DFT results

intermediate of the gas-phase insertion Ti(N(CH3)2)2Cl2 + SiH2 → Ti(N(CH3)2)2(SiH2Cl)Cl, multiplicity 1, old and new bonds coexisting, off-pathway
functional: ωB97M-V//ωB97X-D3(BJ)
remark: not checked against measurements
ΔH(298 K) relative to separated reactants: -96.4 kJ mol⁻¹

gaseous Sc(NH2)2, name: diamidoscandium
functional: binary-encounter-Bethe (BEB) theory on Hartree-Fock orbitals with an ωB97M-V threshold
remark: not checked against measurements; Hartree-Fock's electronic state may differ from DFT's
Maxwellian electron-impact ionization rate coefficient at T_e = 2 eV: 1.8e-15 m³/s
Maxwellian electron-impact ionization rate coefficient at T_e = 3 eV: 7e-15 m³/s
Maxwellian electron-impact ionization rate coefficient at T_e = 5 eV: 2.6e-14 m³/s
Maxwellian electron-impact ionization rate coefficient at T_e = 10 eV: 9.1e-14 m³/s

single adatom of Mo on Cu(100) with one quarter of its top-layer sites taken by Zn
functional: transition-state theory on RPBE with r2SCAN+rVV10's prefactor
remark: not checked against measurements; the added element's arrangement is assumed; the prefactor is assumed, and may be tenfold off
k_ex per path, adatom ↔ surface atom (T = 25 °C): 3100 s⁻¹
k_ex per path, adatom ↔ surface atom (T = 100 °C): 200000 s⁻¹
k_ex per path, adatom ↔ surface atom (T = 250 °C): 2.2e+07 s⁻¹
k_ex per path, adatom ↔ surface atom (T = 400 °C): 2.9e+08 s⁻¹

a shorted capacitor of polar (Pca21) ZrO2 (001) between W-ended WN(0001) electrodes, 8 cation planes thick, NiAs-type WN strained to fit the film, abrupt single-domain model, polarization counted from cubic fluorite
functional: r2SCAN+rVV10
remark: the same calculation in HSE06 missed its lab check; the electrode is strained by up to 6.8%
electron Schottky barrier height with polarization pointing away from the interface: 1.96 eV
conduction-band offset from the electrode Fermi level (P toward the interface): 1.94 eV
depth of the valence-band maximum below the electrode Fermi level (P away from the interface): 2.48 eV
φ_Bp at the interface where P points from the film into the electrode: 2.50 eV

HF(a) → F(a) + H(a) dissociation step on the Si-terminated Mo5Si3(110) facet
functional: rev-vdW-DF2
remark: not checked against measurements
reaction energy for separately adsorbed reactants and products: -1.48 eV

gas-phase reaction SbH2(tBu) → SbH + isobutane
functional: ωB97M-V//PBE0-D3(BJ)
remark: not checked against measurements; the products need a change of spin
ΔH^‡(298 K), single step: 180.2 kJ mol⁻¹
ΔG‡ (298 K, 1 bar), one step: 179 kJ mol⁻¹
ΔG‡ (500 K, 1 bar), one step: 178 kJ mol⁻¹
ΔG‡ (700 K, 1 bar), one step: 177 kJ mol⁻¹

diamond cubic elemental silicon (Fd-3m), complex formed by substitutional tin and fluorine in an interstitial position, charge 0, spin 1/2, about Cs symmetry, nucleus: Sn with 1 F at 2.20 Å and 3 Si at 2.51 Å, part of the defect and with the most spin
functional: HSE06
remark: this charge is never the stable one; probably depends on the cell's size
net spin within the atom's Voronoi cell: 0.169 electrons
site-projected net spin of s character (PAW sphere): 0.025 electrons
p contribution to the site's PAW-sphere spin magnetisation: 0.078 electrons
d contribution to the site's PAW-sphere spin magnetisation: 0.008 electrons
f component of the site's PAW-sphere spin magnetisation: 0.001 electrons

TiC(001)/P4mm-BaTiO3(001)/TiC(001) capacitor under short-circuit boundary conditions, 16 cation planes thick, ending in TiO2 below and BaO above, rock-salt TiC strained to fit the film, abrupt single-domain model, polarized toward the top interface, planes counted from the interface that the polarization points away from
functional: r2SCAN+rVV10
remark: not checked against measurements; the electrode is strained by up to 8.2%
polar cation–anion off-centring along the film normal in cation layer 13: 0.12 Å
polar cation–anion off-centring along the film normal in cation layer 14: 0.10 Å
polar cation–anion off-centring along the film normal in cation layer 15: 0.12 Å
polar cation–anion off-centring along the film normal in cation layer 16: 0.10 Å

an antiparallel bilayer of SnSe2 sliding from AbC AcB to AbC BaC stacking, at -4% biaxial strain, sites lettered from the bottom, anions in capitals
functional: r2SCAN+rVV10
remark: not checked against measurements
shear DW energy (FK model): 0.726 eV/nm
Frenkel-Kontorova tensile soliton energy: 1.227 eV/nm
domain wall (DW) width (tensile type, Frenkel-Kontorova estimate): 7.26 nm

Wulff-shaped particle of α-PbO2-type (Pbcn) TiO2, bare, from bulk and surface energies alone
functional: PBEsol on r2SCAN+rVV10 geometries
remark: the same calculation in r2SCAN+rVV10 missed its lab check; probably wrong, as the bulk phases come out in the wrong order
equivalent sphere diameter above which it is more stable than the rutile (P42/mnm) phase (at that phase's density): 24 nm

aqueous deprotonation reaction [Cd(NO3)(H2O)5]⁺ → [Cd(NO3)(OH)(H2O)4] + H⁺, ligand, in any protonation state: nitrate
functional: ωB97M-V/C-PCM//B3LYP-D4 with no outer waters and a literature proton hydration energy
remark: the same calculation in ωB97M-V/SMD missed its lab check
acid ionization constant (pK_a) at 25 °C: 11.0

interstitial oxygen near the interface between amorphous SiO2 and the underlying amorphous InGaZnO4, in the amorphous InGaZnO4 layer, 6.2 Å away from interface 2, +2 state bound to 1 In + 1 O + 1 Zn, -2 state to 2 Ga + 1 In + 1 Zn
functional: HSE06
remark: one site in one model; this method missed its lab check
isotropic hyperfine coupling constant A_iso of the 17O nucleus with the most spin density, charge state +1: -50.2 MHz

pseudomorphic Ni on clean TiC(100)
functional: r2SCAN+rVV10
remark: this method missed its lab check on wetting
formation energy per atom of monolayer 1 relative to the unstrained bulk metal (negative = wetting): 0.98 eV
per-atom energy of added monolayer 2 with the unstrained bulk metal as zero: -0.12 eV
per-atom energy of added monolayer 3 with the unstrained bulk metal as zero: 0.15 eV
change in surface energy on adding the first monolayer, relative to the bulk metal: 1.68 J/m2
energy released per atom on forming the first monolayer from free gas-phase atoms (positive if exothermic): 3.87 eV

a-InGaO (In:Ga = 1:2), O atom (bonded to 1 In and 2 Ga at 1.86 to 2.14 Å), quenched sample no. 2, free of defects
functional: LAK on r2SCAN geometries
remark: such values missed their lab check; a learned potential made the glass
¹⁷O NMR quadrupolar coupling parameter C_Q: 3.09 MHz

SiClF adsorbed at the Ni-terminated (100) face of δ-Ni2Si, with axes b < a < c
functional: optB88-vdW//rev-vdW-DF2
remark: the same calculation in rev-vdW-DF2 missed its lab check
formation energy relative to HF(g), SiH4(g), HCl(g) and H2(g): -3.13 eV

a-InGaZnO (In:Ga:Zn = 2:1:1), Ga atom (bonded to 4 O at 1.83 to 1.88 Å), quenched sample no. 3, free of defects
functional: r2SCAN
remark: such values missed their lab check; a learned potential made the glass
quadrupole interaction constant C_Q of the ⁷¹Ga nucleus: -13.7 MHz
EFG asymmetry parameter η: 0.67

TiCl4 adsorbed on zinc-blende ZnS(110), with one H2S for each top Zn, a third of them split into SH and H, undissociated, 0.82 molecules/nm²
functional: r2SCAN+rVV10
shortest Ti(adsorbate)-S(surface) bond length: 2.55 Å
shortest S-H···Cl hydrogen bond length, from surface H to acceptor Cl: 2.43 Å
maximum adsorption-induced Ti–Cl bond length change: 0.094 Å

reaction MoH2(cyclo[CCHCHCHCH])(Cp)* → MoH2(Cp)* + cyclo[CCHCHCHCH]* on Si-terminated Mo3Si(110)
functional: harmonic transition-state theory on RPBE//rev-vdW-DF2
base-10 logarithm of the forward reaction rate constant in s⁻¹ at 200 °C: 6.6
base-10 logarithm of the forward reaction rate constant in s⁻¹ at 300 °C: 7.8
base-10 logarithm of the forward reaction rate constant in s⁻¹ at 400 °C: 8.7
log10 of the site-normalized backward rate constant in s⁻¹ at unit coverages, 300 °C: 7.0

amorphous SiO2 with 4.1 OH per nm², inhibitor layer of (tert-butyl)(dimethylamino)dimethylsilane (bound by SiMe2(tBu)(NMe2) + H* → SiC6H15* + C2H7N), 1.45 nm² cell
functional: ωB97M-V//r2SCAN+rVV10
remark: r2SCAN+rVV10 missed its lab check on layers' densities and losses; one patch of a glass that a learned potential made; the slab has a lower form
θ_sat, until sites run out or further molecules gain over 0.6 eV less than the first: 2.1 molecules per nm²

F_O in amorphous In-Zn oxide (In:Zn = 1:3), where the host O atom was bonded to Zn at 1.93, 1.96 and 2.19 Å and to In at 2.17 Å
functional: HISS
remark: a learned potential made the glass; not checked against measurements; one site in one model
reaction energy ΔE for V_O (charge 0) + ½F2 → filled site (charge +1) with E_F at the conduction band minimum (negative if favourable): -5.02 eV
reaction energy ΔE for V_O (charge +2) + ½F2 → filled site (charge +1) with E_F at the conduction band minimum (negative if favourable): -5.07 eV

an O vacancy with added 2 F near the interface of amorphous Al2O3 on amorphous InGaZn4O7, 0.2 Å into the amorphous InGaZn4O7 from interface 2
functional: r2SCAN
remark: one site in one model; shallow levels aren't counted
stable defect charge from VBM to CBM of amorphous InGaZn4O7: 0.00 e

a-InGaZnO (In:Ga:Zn = 1:1:2), Zn atom (bonded to 4 O at 1.90 to 2.22 Å), quenched sample no. 1, free of defects
functional: r2SCAN with semicore states
remark: such values missed their lab check; a learned potential made the glass; the sign means little, as η is near 1
⁶⁷Zn quadrupole coupling constant (C_Q): 30.3 MHz

H2 on H/Mo(321) at an H precoverage of 13.5 atoms/nm², lateral cell area: 1.11 nm²
functional: rev-vdW-DF2
shortest adsorbate-to-substrate H–Mo bond distance: 1.95 Å
length of the H–H bond in the adsorbed state: 0.83 Å

Si–Si bond rupture in aqueous medium with NH2O⁻ as the etching species (silicon represented by the cluster SiH2(SiH3)–SiH3), associative attack at 1 molar etchant, with 3 more water molecules included explicitly
functional: PBE0-D3(BJ)/SMD//B3LYP-D4
remark: this method missed its lab check; the change with temperature is unreliable
per-bond log10 TST rate (rate in s⁻¹) for 1 M etchant at T = 80 °C: 0.7

antipolar o-ZrO2 (Pbca) with 6.25% Gd cation substitution compensated by 1.56% vacancies on the O sublattice, polar-phase (111) in-plane lattice, ε_∥ = -2%, this phase in its lowest-energy epitaxial orientation, single quasirandom Zr30Gd2O63 supercell
functional: r2SCAN
remark: not checked against measurements
shortest pseudocubic lattice parameter: 5.034 Å
intermediate pseudocubic lattice parameter: 5.097 Å
largest of the three pseudocubic cell lengths: 5.247 Å

zinc-blende ZnSe, cobalt in an interstitial position, atoms exchanged with reservoirs of the pure elements
functional: rev-vdW-DF2 with HSE06 band edges
remark: a lower state may be missing; not checked against measurements
defect formation enthalpy with the Fermi energy at midgap: 2.24 eV
lowest-formation-energy charge state at midgap: 1 e

the first transition state in the aqueous cleavage of the Si-N bond of Si(NH2)3-NH2 (a cluster model of silicon nitride) by HO2⁻ (keeping its O-O bond), 3 further explicit waters, etchant at 1 mol/L, associative path; at this point: Si-O forms
functional: B3LYP-D4/C-PCM
Si-N bond distance (bond to the leaving group): 1.723 Å
imaginary frequency (absolute value): 148 cm⁻¹
r(Si–O, forming): 2.448 Å
angle between the forming bond and the leaving-group bond: 78 deg

aqueous-phase hydrolysis of the Ga-As linkage by water in the Ga(OH)2(H2O)-AsH2 cluster representing GaAs, 6 extra explicit H2O, pure water, hydrolysis reaction
functional: LC-ωPBE-D3(BJ)/SMD//B3LYP-D4
remark: this method missed its lab check; includes the metal's uptake of water; the metal may hold too few waters
ΔG(separated reactants → reactant complex) at 25 °C: -7.3 kJ mol⁻¹
ΔG(TS1) vs. separated reactants (H transfer, 25 °C): 53.2 kJ mol⁻¹
Gibbs energy of the reaction intermediate referenced to the infinitely separated reactants (bond still intact, nothing newly coordinated to the metal except water, 25 °C): 6.0 kJ mol⁻¹
product-complex free energy at 25 °C, referenced to the free reactants: -11.1 kJ mol⁻¹

a Si dangling bond (backed by three N) near the interface of Si3N4 on the polar faces of Al0.25Ga0.75N, 5.1 Å into the amorphous Si3N4 from interface 2, the N face, (000-1), of Al0.25Ga0.75N against Si3N4, total charge 0, reaction: Si• + HF → Si-F + H
functional: r2SCAN
remark: one path at one site in one model; not checked against measurements
final-state energy relative to the isolated neutral dangling bond and gas-phase HF: -0.66 eV
total-energy change from separated reactants to separated products: -0.68 eV

gaseous CrO2HEt⁺, doublet, rearranged, cation of: ethylhydridodioxochromium
functional: ωB97X-D3(BJ)
zero point energy (ZPE): 2.222 eV

Mo5Ge3C (P63/mcm)
functional: r2SCAN
unit-cell edge length a: 7.414 Å
lattice parameter c: 5.303 Å

the reaction MoO2(NH3)* → MoO(NH3)* + O* on Mo/N-terminated β-Mo2N(001)
functional: harmonic transition-state theory on RPBE//rev-vdW-DF2
base-10 logarithm of the forward reaction rate constant in s⁻¹ at 200 °C: -2.8
base-10 logarithm of the forward reaction rate constant in s⁻¹ at 300 °C: -0.2
base-10 logarithm of the forward reaction rate constant in s⁻¹ at 400 °C: 1.7
log10 of the site-normalized backward rate constant in s⁻¹ at unit coverages, 300 °C: 11.8